Computed values

1. amorphous phase of InGaZnO4 (3 K/ps quench), In atom (neighbours O at 2.08, 2.12, 2.22 and 2.55 Å; H at 1.73 Å; nearest metal Zn at 3.09 Å; 1.73 Å from the defect) at an O vacancy holding two H (charge 0; as two H on metals; the missing O was bonded to 1 In, 1 Ga and 1 Zn; nearest metals Zn at 2.1 Å, In at 2.1 Å, Zn at 2.7 Å, Ga at 3.0 Å and Ga at 3.1 Å): LAK ΔSCF on r2SCAN geometries (remark: not checked against measurements; a learned potential made the glass) XPS chemical shift ΔE_b of the In 3d level relative to its mean in the defect-free film -0.01 eV
2. amorphous indium-zinc oxide (1:1 In:Zn), In atom (with a share of the trapped electrons; neighbours O at 2.09, 2.13, 2.22 and 2.39 Å; nearest metal Zn at 2.88 Å; 4.98 Å from the defect) at interstitial H (charge -1; as a hydroxyl; nearest metals Zn at 2.2 Å, Zn at 2.4 Å, In at 2.6 Å, In at 2.6 Å and In at 2.7 Å): LAK ΔSCF on r2SCAN geometries (remark: not checked against measurements; a learned potential made the glass; metals trap two of the electrons, and in HSE06 such forms are almost never as stable as charge +1; includes a lasting rearrangement of the glass; without the cell's charged background, about 0.2 eV higher per unit of positive charge) XPS chemical shift ΔE_b of the In 3d level relative to its mean in the defect-free film -0.30 eV
3. amorphous In-Ga-Zn-O (In:Ga:Zn = 3:2:1), In atom (with a share of the trapped electrons; neighbours O at 2.20, 2.21, 2.30, 2.31 and 2.33 Å; nearest metal In at 2.85 Å; 4.74 Å from the defect) at interstitial H (charge -1; as a hydroxyl; nearest metals Zn at 2.6 Å, Ga at 2.6 Å, In at 2.8 Å, Ga at 2.9 Å and Zn at 3.3 Å): HSE06 ΔSCF on r2SCAN geometries (remark: not checked against measurements; a learned potential made the glass; metals trap two of the electrons, and in HSE06 such forms are almost never as stable as charge +1; includes a lasting rearrangement of the glass; without the cell's charged background, about 0.2 eV higher per unit of positive charge) XPS chemical shift ΔE_b of the In 3d level relative to its mean in the defect-free film -0.50 eV
4. amorphous In-Ga-Zn-O (In:Ga:Zn = 5:1:3), In atom (with a share of the trapped electrons; neighbours O at 2.15, 2.16, 2.35 and 2.35 Å; nearest metal Zn at 2.96 Å; 1.63 Å from the defect) at an O vacancy holding one H (charge -1; as H on metal; the missing O was bonded to 1 Ga and 2 Zn; nearest metals In at 1.6 Å, In at 1.8 Å, Zn at 1.9 Å, Zn at 3.5 Å and In at 3.6 Å): LAK ΔSCF on r2SCAN geometries (remark: not checked against measurements; a learned potential made the glass; it may ionize in a larger cell; metals trap two of the electrons, and in HSE06 such forms are almost never as stable as charge +1; without the cell's charged background, about 0.2 eV higher per unit of positive charge) XPS chemical shift ΔE_b of the In 3d level relative to its mean in the defect-free film -0.41 eV
5. amorphous In-Ga-Zn-O (In:Ga:Zn = 1:1:2), In atom (neighbours O at 2.08, 2.09, 2.23 and 2.37 Å; H at 1.73 Å; nearest metal Zn at 2.87 Å; 1.73 Å from the defect) at an O vacancy holding two H (charge 0; as two H on metals; the missing O was bonded to 1 In and 3 Zn; nearest metals Zn at 1.8 Å, In at 2.1 Å, Zn at 2.1 Å, Zn at 2.6 Å and Zn at 3.5 Å): LAK ΔSCF on r2SCAN geometries (remark: not checked against measurements; a learned potential made the glass) XPS chemical shift ΔE_b of the In 3d level relative to its mean in the defect-free film 0.13 eV
6. zinc blende InP (F-43m, No. 216), Sb substituting for In (SbIn), charge +2, atom: In with 4 P at 2.54 to 2.63 Å, 4.2 Å from the defect: r2SCAN ΔSCF (remark: such values missed their lab check, which had only other elements; one k-point can split like atoms by about 0.3 eV) ΔE_B(In 3d) relative to the perfect crystal 0.55 eV, initial-state contribution to the In 3d core-level shift relative to the perfect crystal 0.56 eV, final-state relaxation contribution to the In 3d BE shift from the perfect-lattice value -0.01 eV
7. amorphous In-Ga-Zn-O (In:Ga:Zn = 4:2:3), In atom (with a share of the trapped electrons; neighbours O at 2.17, 2.20, 2.26 and 2.28 Å; nearest metal In at 3.18 Å; 5.02 Å from the defect) at interstitial H (charge -1; as a hydroxyl; nearest metals Zn at 2.5 Å, In at 2.7 Å, In at 2.7 Å, In at 2.9 Å and Ga at 3.1 Å): LAK ΔSCF on r2SCAN geometries (remark: not checked against measurements; a learned potential made the glass; it may ionize in a larger cell; metals trap two of the electrons, and in HSE06 such forms are almost never as stable as charge +1; without the cell's charged background, about 0.2 eV higher per unit of positive charge) XPS chemical shift ΔE_b of the In 3d level relative to its mean in the defect-free film -0.37 eV
8. amorphous In-Ga-Zn oxide (In:Ga:Zn = 4:1:1), In atom (neighbours O at 2.11, 2.11, 2.20, 2.21, 2.27 and 2.38 Å; nearest metal In at 3.30 Å; 2.59 Å from the defect) at interstitial H (charge +1; as a hydroxyl; nearest metals In at 2.3 Å, In at 2.6 Å, Zn at 2.6 Å, In at 2.6 Å and In at 2.8 Å): HSE06 ΔSCF on r2SCAN geometries (remark: not checked against measurements; a learned potential made the glass; without the cell's charged background, about 0.2 eV higher per unit of positive charge) XPS chemical shift ΔE_b of the In 3d level relative to its mean in the defect-free film -0.23 eV
9. bixbyite In2O3 (Ia-3), Hg on In's site, charge +1, on the In site with 6 O at 2.13 to 2.23 Å, atom: In with 6 O at 2.11 to 2.27 Å, 3.4 Å from the defect: r2SCAN ΔSCF (remark: such values missed their lab check, which had only other elements) In 3d BE shift referenced to the same crystallographic site in the pristine host 0.45 eV, In 3d core-level shift with respect to the site-averaged pristine bulk value 0.46 eV, In 3d initial-state CLS vs. the equivalent site in defect-free bulk 0.52 eV, final-state contribution to the In 3d core-level shift relative to the same site in the perfect crystal -0.07 eV
10. amorphous In-Ga-Zn-O (In:Ga:Zn = 10:1:1), In atom (with a share of the trapped electrons; neighbours O at 2.16, 2.24, 2.26 and 2.28 Å; nearest metal In at 2.76 Å; 5.26 Å from the defect) at interstitial H (charge -1; as a hydroxyl; nearest metals Zn at 2.5 Å, In at 2.6 Å, In at 2.6 Å, In at 3.0 Å and In at 3.3 Å): HSE06 ΔSCF on r2SCAN geometries (remark: not checked against measurements; a learned potential made the glass; it may ionize in a larger cell; metals trap two of the electrons, and in HSE06 such forms are almost never as stable as charge +1; without the cell's charged background, about 0.2 eV higher per unit of positive charge) XPS chemical shift ΔE_b of the In 3d level relative to its mean in the defect-free film -0.41 eV
11. amorphous In-Ga-Zn-O (In:Ga:Zn = 3:1:2), In atom (neighbours O at 2.04, 2.05, 2.13, 2.26 and 2.26 Å; nearest metal Zn at 2.77 Å), non-defective cell, melt-quench realization 4: HSE06 ΔSCF on r2SCAN geometries (remark: not checked against measurements; a learned potential made the glass) XPS chemical shift ΔE_b of the In 3d level relative to its mean in the defect-free film -0.28 eV
12. rutile O2Sn, defect pair of In substituting for Sn and F substituting for O (InSn–FO), charge 0, atom: In with 5 O at 2.09 to 2.14 Å and 1 F at 2.29 Å, part of the defect: PBEsol ΔSCF on r2SCAN geometries (remark: such values missed their lab check, which had only other elements) In 3d core-level binding energy shift relative to substitutional In on the Sn site in charge state -1 0.71 eV